{"compound": "BaZnGa6", "space_group": "P4/mmm", "method": "r2SCAN", "Drude plasma frequency [eV]": 5.24, "root-mean-square Fermi velocity [×10⁵ m/s]": 9.51, "ρλ [×10⁻¹⁶ Ω m²]": 18.1, "minimum plasma energy ħω_p [eV]": 3.55, "plasma frequency along the direction where it is highest [eV]": 5.91, "electrical resistivity times electron mean free path (ρ·λ) for transport along the best axis [×10⁻¹⁶ Ω m²]": 15.0}
{"compound": "Mg-Hf-Pd-Cu compound MgHfPdCu", "space_group": "F-43m", "method": "r2SCAN", "Drude plasma frequency [eV]": 5.49, "root-mean-square Fermi velocity [×10⁵ m/s]": 5.75, "ρλ [×10⁻¹⁶ Ω m²]": 9.77}
{"compound": "Mg-Zn compound Mg3Zn4", "space_group": "P63/m", "method": "r2SCAN", "Drude plasma frequency [eV]": 5.86, "root-mean-square Fermi velocity [×10⁵ m/s]": 9.13, "ρλ [×10⁻¹⁶ Ω m²]": 13.7, "minimum plasma energy ħω_p [eV]": 5.78, "plasma frequency along the direction where it is highest [eV]": 6.03, "electrical resistivity times electron mean free path (ρ·λ) for transport along the best axis [×10⁻¹⁶ Ω m²]": 12.7}
{"compound": "La3Si3Cl2", "space_group": "C2/m", "method": "r2SCAN+rVV10", "Drude plasma frequency [eV]": 1.85, "root-mean-square Fermi velocity [×10⁵ m/s]": 3.34, "ρλ [×10⁻¹⁶ Ω m²]": 51.1, "minimum plasma energy ħω_p [eV]": 0.62, "plasma frequency along the direction where it is highest [eV]": 2.84, "electrical resistivity times electron mean free path (ρ·λ) for transport along the best axis [×10⁻¹⁶ Ω m²]": 22.8}